crystal; space group; case; theory; result
fluorite-type barium difluoride; -; -; GGA-PBEsol; wavenumber of the lowest-lying optical phonon at the Brillouin zone centre (negative if imaginary) 183.5 cm-1
cubic HfO3Sn; -; -; PBE+U; "wavenumber of the lowest-lying optical phonon at the Brillouin zone centre (negative if imaginary) -164.1 cm-1; ⟨ε∞⟩ 7.382; zero-frequency electronic refractive index (directional average) 2.717; optical birefringence (extraordinary minus ordinary) 0.000"
Cd2HgTe3; I-4m2, No. 119; -1.6% biaxial strain in the (001) plane; Stillinger-Weber (force field); wavenumber of the lowest-lying optical phonon at the Brillouin zone centre (negative if imaginary) 51.73 cm-1
α-titanium; -; +0.5% biaxial strain in the (0001) plane; MEAM (force field); wavenumber of the lowest-lying optical phonon at the Brillouin zone centre (negative if imaginary) 134.7 cm-1